Within r²SCAN+rVV10 + harmonic transition-state theory on rescaled r²SCAN geometries and vibrations, diffusion of interstitial nitrogen in tungsten disilicide in I4/mmm, No. 139 (in the slowest direction, along [001]) (remark: not checked against measurements) is found to have a log₁₀ D (D in m²/s) at 100 °C of -25.6, a log₁₀ D (D in m²/s) at 400 °C of -16.3, a log₁₀ D (D in m²/s) at 800 °C of -12.0, a diffusion E<sub>a</sub> (local Arrhenius slope, 400 °C) of 1.55 eV and a common logarithm of the diffusion frequency factor D₀ in m²/s at 400 °C of -4.7.
one additional O atom incorporated in an amorphous Ti<sub>38</sub>B<sub>25</sub>N<sub>37</sub> matrix (mean over cells, no tunneling) was studied in PBEsol + harmonic transition-state theory on rescaled r²SCAN geometries and vibrations (remark: not checked against measurements; a cell of the glass isn't fully settled; the settled glass's own saddles weren't calculated, which makes the barrier unsure; mostly host atoms move at a saddle, so the prefactor is poor; a most stable site has a host atom moved to another place, and a lower one may have been missed; a site's energy may be too low, if the glass itself settled; for H in metallic glasses such barriers are mostly above the measured ones; a learned potential made the glass; may be off by several orders of magnitude), where its log₁₀(D/m² s⁻¹) at 25 °C equals -62.1, its log₁₀(D/m² s⁻¹) at 100 °C equals -51.0 and its log₁₀(D/m² s⁻¹) at 400 °C equals -31.3.
Diffusion of interstitial argon in rhodium silicide in Pnma, No. 62 (at rest Ar takes a site of Si and pushes that atom out, in the fastest direction, along [010]) was studied in r²SCAN+rVV10 + harmonic transition-state theory on rescaled r²SCAN geometries and vibrations (remark: not checked against measurements; the small cell strains the interstitial, raising its energy; the small cell strains the saddle, raising its energy; one saddle of the network is mostly a move of host atoms, with an assumed prefactor; a lower path may have been missed; most of the impurity would be trapped at vacancies, so a measured diffusivity would be lower), where its log₁₀ D (D in m²/s) at 100 °C equals -27.7, its log₁₀ D (D in m²/s) at 400 °C equals -18.4, its log₁₀ D (D in m²/s) at 800 °C equals -14.1, its diffusion E<sub>a</sub> (local Arrhenius slope, 400 °C) equals 1.54 eV and its common logarithm of the diffusion frequency factor D₀ in m²/s at 400 °C equals -6.8.
Diffusion of interstitial chlorine in RuTi in Pm-3m, No. 221 was studied in PBEsol + harmonic transition-state theory on rescaled r²SCAN geometries and vibrations (remark: not checked against measurements; most of the impurity would be trapped at vacancies, so a measured diffusivity would be lower), where its log₁₀ D (D in m²/s) at 100 °C equals -22.6, its log₁₀ D (D in m²/s) at 400 °C equals -15.4, its log₁₀ D (D in m²/s) at 800 °C equals -12.0, its diffusion E<sub>a</sub> (local Arrhenius slope, 400 °C) equals 1.21 eV and its common logarithm of the diffusion frequency factor D₀ in m²/s at 400 °C equals -6.3.
Diffusion of interstitial chlorine in TiAlN<sub>2</sub> in I4<sub>1</sub>/amd, No. 141 (at rest Cl takes a site of N and pushes that atom out, in the slowest direction, along [001]) was studied in r²SCAN+rVV10 + harmonic transition-state theory on rescaled r²SCAN geometries and vibrations (remark: not checked against measurements; the small cell strains the interstitial, raising its energy; the small cell strains the saddle, raising its energy; a lower path may have been missed; most of the impurity would be trapped at vacancies, so a measured diffusivity would be lower), where its log₁₀ D (D in m²/s) at 100 °C equals -60.6, its log₁₀ D (D in m²/s) at 400 °C equals -36.5, its log₁₀ D (D in m²/s) at 800 °C equals -25.4, its diffusion E<sub>a</sub> (local Arrhenius slope, 400 °C) equals 3.99 eV and its common logarithm of the diffusion frequency factor D₀ in m²/s at 400 °C equals -6.7.
one additional Cl atom incorporated in an amorphous Ta<sub>50</sub>N<sub>32</sub>O<sub>18</sub> matrix (mean over cells, no tunneling) was studied in PBEsol + harmonic transition-state theory on rescaled r²SCAN geometries and vibrations (remark: not checked against measurements; a cell of the glass isn't fully settled; the settled glass's own saddles weren't calculated, which makes the barrier unsure; a most stable site has a host atom moved to another place, and a lower one may have been missed; an unconverged hop may be higher; leaves out a cell with no converged saddle; for H in metallic glasses such barriers are mostly above the measured ones; a learned potential made the glass; may be off by several orders of magnitude), where its log₁₀(D/m² s⁻¹) at 25 °C equals -86.9, its log₁₀(D/m² s⁻¹) at 100 °C equals -70.9 and its log₁₀(D/m² s⁻¹) at 400 °C equals -42.4.
Within RPBE + harmonic transition-state theory on rescaled r²SCAN geometries and vibrations, diffusion of interstitial argon in Ru<sub>2</sub>Al<sub>3</sub> in I4/mmm, No. 139 (in the fastest direction, within the (001) plane) (remark: not checked against measurements; the small cell strains the interstitial, raising its energy; the small cell strains the saddle, raising its energy; a lower path may have been missed; most of the impurity would be trapped at vacancies, so a measured diffusivity would be lower) is found to have a log₁₀ D (D in m²/s) at 100 °C of -12.8, a log₁₀ D (D in m²/s) at 400 °C of -10.1, a log₁₀ D (D in m²/s) at 800 °C of -8.8, a diffusion E<sub>a</sub> (local Arrhenius slope, 400 °C) of 0.45 eV and a common logarithm of the diffusion frequency factor D₀ in m²/s at 400 °C of -6.7.
Within r²SCAN + harmonic transition-state theory, diffusion of interstitial chlorine in molybdenum phosphide in P-6m2, No. 187 (on the way Cl takes a site of P and pushes that atom out, in the fastest direction, along [001]) (remark: not checked against measurements; the small cell strains the saddle, raising its energy; one saddle of the network is mostly a move of host atoms, with an assumed prefactor; most of the impurity would be trapped at vacancies, so a measured diffusivity would be lower; reaching this path from the most stable site may cost more) is found to have a log₁₀ D (D in m²/s) at 100 °C of -41.5, a log₁₀ D (D in m²/s) at 400 °C of -25.5, a log₁₀ D (D in m²/s) at 800 °C of -18.0, a diffusion E<sub>a</sub> (local Arrhenius slope, 400 °C) of 2.67 eV and a common logarithm of the diffusion frequency factor D₀ in m²/s at 400 °C of -5.5.
Within r²SCAN + harmonic transition-state theory, He migration by the interstitial mechanism in Ni2Si in Pnma (in the slowest direction, along [100]) (remark: not checked against measurements; an unconverged hop may be higher; most of the impurity would be trapped at vacancies, so a measured diffusivity would be lower) is found to have a log₁₀ D (D in m²/s) at 100 °C of -14.5, a log₁₀ D (D in m²/s) at 400 °C of -10.8, a log₁₀ D (D in m²/s) at 800 °C of -9.3, a diffusion E<sub>a</sub> (local Arrhenius slope, 400 °C) of 0.58 eV and a common logarithm of the diffusion frequency factor D₀ in m²/s at 400 °C of -6.5.
N migration by the interstitial mechanism in NbAl3 in I4/mmm (in the slowest direction, along [001]) was studied in RPBE + harmonic transition-state theory on rescaled r²SCAN geometries and vibrations (remark: not checked against measurements), where its log₁₀ D (D in m²/s) at 100 °C equals -21.9, its log₁₀ D (D in m²/s) at 400 °C equals -14.7, its log₁₀ D (D in m²/s) at 800 °C equals -11.3, its diffusion E<sub>a</sub> (local Arrhenius slope, 400 °C) equals 1.20 eV and its common logarithm of the diffusion frequency factor D₀ in m²/s at 400 °C equals -5.7.
Within RPBE + harmonic transition-state theory on rescaled r²SCAN geometries and vibrations, diffusion of interstitial chlorine in Ti<sub>2</sub>AlN in P6<sub>3</sub>/mmc, No. 194 (in the fastest direction, within the (001) plane) (remark: not checked against measurements; one saddle of the network is mostly a move of host atoms, with an assumed prefactor; most of the impurity would be trapped at vacancies, so a measured diffusivity would be lower) is found to have a log₁₀ D (D in m²/s) at 100 °C of -24.2, a log₁₀ D (D in m²/s) at 400 °C of -16.2, a log₁₀ D (D in m²/s) at 800 °C of -12.4, a diffusion E<sub>a</sub> (local Arrhenius slope, 400 °C) of 1.34 eV and a common logarithm of the diffusion frequency factor D₀ in m²/s at 400 °C of -6.2.
Within r²SCAN + harmonic transition-state theory, diffusion of interstitial carbon in molybdenum mononitride in Pnma, No. 62 (at rest C takes a site of N and pushes that atom out, in the slowest direction, along [100]) (remark: not checked against measurements; a lower path may have been missed; most of the impurity would be trapped at vacancies, so a measured diffusivity would be lower; reaching this path from the most stable site may cost more) is found to have a log₁₀ D (D in m²/s) at 100 °C of -56.2, a log₁₀ D (D in m²/s) at 400 °C of -33.9, a log₁₀ D (D in m²/s) at 800 °C of -23.6, a diffusion E<sub>a</sub> (local Arrhenius slope, 400 °C) of 3.70 eV and a common logarithm of the diffusion frequency factor D₀ in m²/s at 400 °C of -6.2.
Diffusion of interstitial carbon in nickel monosilicide in Pnma, No. 62 (in the slowest direction, along [010]) was studied in RPBE + harmonic transition-state theory on rescaled r²SCAN geometries and vibrations (remark: not checked against measurements; one hop wasn't confirmed by a DFT saddle, so a barrier may be higher; reaching this path from the most stable site may cost more), where its log₁₀ D (D in m²/s) at 100 °C equals -19.0, its log₁₀ D (D in m²/s) at 400 °C equals -13.3, its log₁₀ D (D in m²/s) at 800 °C equals -10.6, its diffusion E<sub>a</sub> (local Arrhenius slope, 400 °C) equals 0.96 eV and its common logarithm of the diffusion frequency factor D₀ in m²/s at 400 °C equals -6.1.
Diffusion of interstitial fluorine in TiTaN<sub>2</sub> in I4<sub>1</sub>/amd, No. 141 (in the fastest direction, nearly isotropic) was studied in PBEsol + harmonic transition-state theory on rescaled r²SCAN geometries and vibrations (remark: not checked against measurements; the real crystal is probably full of vacancies, unlike this ideal one; most of the impurity would be trapped at vacancies, so a measured diffusivity would be lower), where its log₁₀ D (D in m²/s) at 100 °C equals -18.5, its log₁₀ D (D in m²/s) at 400 °C equals -13.3, its log₁₀ D (D in m²/s) at 800 °C equals -10.8, its diffusion E<sub>a</sub> (local Arrhenius slope, 400 °C) equals 0.87 eV and its common logarithm of the diffusion frequency factor D₀ in m²/s at 400 °C equals -6.8.
Within r²SCAN + harmonic transition-state theory, S migration by the interstitial mechanism in Ni2Al3 in P-3m1 (at rest S takes a site of Ni and pushes that atom out, in the slowest direction, along [001]) (remark: not checked against measurements; the lowest interstitial has a host atom off its site, which may take a high barrier to reach; in the undisturbed crystal it would dissolve less, bind to vacancies more strongly and perhaps move faster; one saddle of the network is mostly a move of host atoms, with an assumed prefactor; reaching this path from the most stable site may cost more) is found to have a log₁₀ D (D in m²/s) at 100 °C of -45.1, a log₁₀ D (D in m²/s) at 400 °C of -27.7, a log₁₀ D (D in m²/s) at 800 °C of -19.6, a diffusion E<sub>a</sub> (local Arrhenius slope, 400 °C) of 2.89 eV and a common logarithm of the diffusion frequency factor D₀ in m²/s at 400 °C of -6.1.
B migration by the interstitial mechanism in VSi2 in P6222 (in the fastest direction, along [001]) was studied in RPBE + harmonic transition-state theory on rescaled r²SCAN geometries and vibrations (remark: not checked against measurements; most of the impurity would be trapped at vacancies, so a measured diffusivity would be lower; reaching this path from the most stable site may cost more), where its log₁₀ D (D in m²/s) at 100 °C equals -34.9, its log₁₀ D (D in m²/s) at 400 °C equals -21.9, its log₁₀ D (D in m²/s) at 800 °C equals -15.8, its diffusion E<sub>a</sub> (local Arrhenius slope, 400 °C) equals 2.16 eV and its common logarithm of the diffusion frequency factor D₀ in m²/s at 400 °C equals -5.7.
Within PBEsol + harmonic transition-state theory on rescaled r²SCAN geometries and vibrations, Ar migration by the interstitial mechanism in Ti5Si3 in P63/mcm (in the fastest direction, along [001]) (remark: not checked against measurements; one saddle of the network is mostly a move of host atoms, with an assumed prefactor) is found to have a log₁₀ D (D in m²/s) at 100 °C of -34.9, a log₁₀ D (D in m²/s) at 400 °C of -22.4, a log₁₀ D (D in m²/s) at 800 °C of -16.6, a diffusion E<sub>a</sub> (local Arrhenius slope, 400 °C) of 2.08 eV and a common logarithm of the diffusion frequency factor D₀ in m²/s at 400 °C of -6.8.
one additional He atom incorporated in an amorphous Ta<sub>2</sub>N matrix (mean over cells, no tunneling) was studied in r²SCAN + harmonic transition-state theory (remark: not checked against measurements; a cell of the glass isn't fully settled; the settled glass's own saddles weren't calculated, which makes the barrier unsure; mostly host atoms move at a saddle, so the prefactor is poor; a most stable site has a host atom moved to another place, and a lower one may have been missed; one hop may have a higher saddle; for H in metallic glasses such barriers are mostly above the measured ones; a learned potential made the glass; may be off by several orders of magnitude), where its log₁₀(D/m² s⁻¹) at 25 °C equals -53.6, its log₁₀(D/m² s⁻¹) at 100 °C equals -44.1 and its log₁₀(D/m² s⁻¹) at 400 °C equals -27.3.
Diffusion of interstitial boron in Ti<sub>2</sub>CN in I4<sub>1</sub>/amd, No. 141 (in the slowest direction, along [001]) was studied in RPBE + harmonic transition-state theory on rescaled r²SCAN geometries and vibrations (remark: not checked against measurements; most of the impurity would be trapped at vacancies, so a measured diffusivity would be lower), where its log₁₀ D (D in m²/s) at 100 °C equals -22.8, its log₁₀ D (D in m²/s) at 400 °C equals -15.5, its log₁₀ D (D in m²/s) at 800 °C equals -12.2, its diffusion E<sub>a</sub> (local Arrhenius slope, 400 °C) equals 1.21 eV and its common logarithm of the diffusion frequency factor D₀ in m²/s at 400 °C equals -6.5.
Diffusion of interstitial helium in dititanium nitride in P4<sub>2</sub>/mnm, No. 136 (in the slowest direction, within the (001) plane) was studied in r²SCAN+rVV10 + harmonic transition-state theory on rescaled r²SCAN geometries and vibrations (remark: not checked against measurements; in at least one functional the barrier is too small to resolve; rough, as the barrier is comparable to kT), where its log₁₀ D (D in m²/s) at 100 °C equals -14.6, its log₁₀ D (D in m²/s) at 400 °C equals -11.3, its log₁₀ D (D in m²/s) at 800 °C equals -9.8, its diffusion E<sub>a</sub> (local Arrhenius slope, 400 °C) equals 0.54 eV and its common logarithm of the diffusion frequency factor D₀ in m²/s at 400 °C equals -7.3.
Within PBEsol + harmonic transition-state theory on rescaled r²SCAN geometries and vibrations, C migration by the interstitial mechanism in TaB2 in P6/mmm (in the slowest direction, along [001]) (remark: not checked against measurements; the real crystal is probably full of vacancies, unlike this ideal one; most of the impurity would be trapped at vacancies, so a measured diffusivity would be lower) is found to have a log₁₀ D (D in m²/s) at 100 °C of -16.8, a log₁₀ D (D in m²/s) at 400 °C of -12.3, a log₁₀ D (D in m²/s) at 800 °C of -10.3, a diffusion E<sub>a</sub> (local Arrhenius slope, 400 °C) of 0.74 eV and a common logarithm of the diffusion frequency factor D₀ in m²/s at 400 °C of -6.7.